DFT results

Crystal & Space group & Theory & Spin-wave bandwidth (linear response) [meV] \\
\hline
BaReO$_3$ & P6$_3$/mmc, No. 194 & r²SCAN linear response & 373 \\